Computed values

Calculations on the (001) surface of BaAu2SnS4 (C2221) with r2SCAN yield a surface energy of 0.4 J/m2.
With r2SCAN, we obtain for a (100) slab of DyPdSn (Pnma) a surface energy of 1.3 J/m2.
Calculations on a (021) slab of La₂Ni₂O₅ (C2/c) with r2SCAN yield a surface energy of 1.2 J/m2.
With r2SCAN, we obtain for a (100) slab of LaOS (Cmce) (remark: may be polar) a surface energy of 1.8 J/m2.
Calculations on a (103̄) slab of Sn₃SbSe₆ (P2₁/m) with r2SCAN+rVV10 (remark: perhaps lowered by a distortion) yield a surface energy of 0.2 J/m2.
With r2SCAN+rVV10, we obtain for the (01-18) surface of Sc4SbS3 (R-3m) a surface energy of 0.7 J/m2.
With r2SCAN, we obtain for the (104) surface of Ac4Pt3Te (Amm2) a surface energy of 0.7 J/m2.
With r2SCAN+rVV10, we obtain for a (130) slab of AgMgInSe₃ (C222₁) a surface energy of 0.5 J/m2.
Calculations on a (106) slab of RuZn₈Si₇Sb₁₆ (I4̄) with r2SCAN (remark: may be polar) yield a surface energy of 0.7 J/m2.
Calculations on a (0001) slab of Tb₁₀In₃Sb₃ (P6̄2m) with r2SCAN+rVV10 yield a surface energy of 1.1 J/m2.
Calculations on a (201) slab of Ba₁₅SrO₄F₂₄ (Cm) with r2SCAN yield a surface energy of 0.4 J/m2.
Calculations on a (022̄1) slab of Sr₁₇MgCu₁₈P₁₈ (P3̄m1) with r2SCAN yield a surface energy of 0.9 J/m2.